Crystal & Theory & Result \\
\hline
reaction of Ga(C$_{2}$H$_{5}$)$_{3}$ with SiH$_{4}$ to form Ga(C$_{2}$H$_{5}$)$_{2}$(SiH$_{3}$) and C$_{2}$H$_{6}$ in the gas phase & ωB97X-D3(BJ) & length of the newly formed Ga–Si bond in the first product 2.41 Å; Mayer bond order of the new Ga-Si bond in the first product 0.94; Ga Hirshfeld charge (first product) 0.42 e; new H–C bond length in the second product 1.10 Å; H–C Mayer bond order in the second product (new bond) 0.98 \\
gaseous Ga(SiMe3)Cl2 & PBE0-D3(BJ) & Ga-Si bond length (central atom to ligand) 2.400 Å; Ga-Cl bond length (central atom to ligand) 2.151 Å; partial charge on the central Ga from IAO population analysis 0.55 e; QTAIM charge on the central Ga 0.94 e \\